Formula; Space group; Functional; Result
Ce(SH)2Cl; P21/m; r2SCAN; "n(Ce 5d) per atom summed over filled states 1.6; n(Ce 4f) per atom summed over filled states 1.2; occupied Ce 4f band centre relative to the VBM -0.20 eV; n(H 1s) per atom summed over filled states 0.5; occupied H 1s band centre relative to the VBM -5.80 eV; n(S 3p) per atom summed over filled states 4.6"
InAlTe2; I4/mcm; r2SCAN+rVV10; "n(In 5s) per atom summed over filled states 1.8; occupied In 5s band centre relative to the VBM -3.80 eV; n(In 5p) per atom summed over filled states 1.2; n(Al 3p) per atom summed over filled states 1.8; n(Te 5s) per atom summed over filled states 1.7; occupied Te 5s band centre relative to the VBM -11.23 eV"
Mg3Co2Ga7; C2/c; r2SCAN; "n(Co 3d) per atom summed over filled states 8.1; normalized first moment of the occupied Co 3d projected density of states about EF -1.78 eV; n(Ga 4s) per atom summed over filled states 1.2; normalized first moment of the occupied Ga 4s projected density of states about EF -6.63 eV; n(Ga 4p) per atom summed over filled states 2.4; normalized first moment of the occupied Ga 4p projected density of states about EF -3.74 eV"
La2GeS5; P21/c; r2SCAN; "n(S 3p) per atom summed over filled states 4.7; occupied S 3p band centre relative to the VBM -2.01 eV"
Ag2Pb3Bi7Cu3S16; P21/m; r2SCAN; "n(Ag 4d) per atom summed over filled states 9.8; occupied Ag 4d band centre relative to the VBM -3.86 eV; n(Pb 6s) per atom summed over filled states 1.9; occupied Pb 6s band centre relative to the VBM -7.99 eV; n(Pb 6p) per atom summed over filled states 1.5; n(Bi 6s) per atom summed over filled states 2.0"
Tl2ZnV3F12; C2/m; r2SCAN+U; "n(V 3d) per atom summed over filled states 3.1; normalized first moment of the occupied V 3d projected density of states about EF -2.81 eV; n(F 2p) per atom summed over filled states 5.6; normalized first moment of the occupied F 2p projected density of states about EF -6.42 eV"
Zr3IrGa3; Cmcm; r2SCAN; "n(Zr 4d) per atom summed over filled states 3.0; normalized first moment of the occupied Zr 4d projected density of states about EF -1.83 eV; n(Ir 5d) per atom summed over filled states 7.9; normalized first moment of the occupied Ir 5d projected density of states about EF -3.06 eV; n(Ga 4s) per atom summed over filled states 1.1; normalized first moment of the occupied Ga 4s projected density of states about EF -7.14 eV"
RhIr2; P4/mmm; r2SCAN; "n(Rh 4d) per atom summed over filled states 8.1; normalized first moment of the occupied Rh 4d projected density of states about EF -3.37 eV; n(Ir 5d) per atom summed over filled states 7.8; normalized first moment of the occupied Ir 5d projected density of states about EF -3.87 eV"
HfTaMo; Imma; r2SCAN; "n(Hf 5d) per atom summed over filled states 2.9; normalized first moment of the occupied Hf 5d projected density of states about EF -1.27 eV; n(Ta 5d) per atom summed over filled states 4.0; normalized first moment of the occupied Ta 5d projected density of states about EF -1.69 eV; n(Mo 4d) per atom summed over filled states 5.4; normalized first moment of the occupied Mo 4d projected density of states about EF -1.86 eV"
KRh(SeO4)2; R-3; r2SCAN; "n(K 3p) per atom summed over filled states 6.0; occupied K 3p band centre relative to the VBM -12.05 eV; n(Rh 4d) per atom summed over filled states 7.2; occupied Rh 4d band centre relative to the VBM -2.04 eV; n(Se 4p) per atom summed over filled states 1.4; occupied Se 4p band centre relative to the VBM -6.69 eV"
C7H6BrN3O; P-1; r2SCAN+rVV10; "n(N 2p) per atom summed over filled states 3.5; occupied N 2p band centre relative to the VBM -5.57 eV; n(Br 4p) per atom summed over filled states 5.0; occupied Br 4p band centre relative to the VBM -2.93 eV"
LaCu2GaP; I4mm; r2SCAN; "n(La 5d) per atom summed over filled states 2.3; normalized first moment of the occupied La 5d projected density of states about EF -2.95 eV; n(La 4f) per atom summed over filled states 0.2; normalized first moment of the occupied La 4f projected density of states about EF -2.21 eV; n(Cu 3d) per atom summed over filled states 9.7; normalized first moment of the occupied Cu 3d projected density of states about EF -3.47 eV"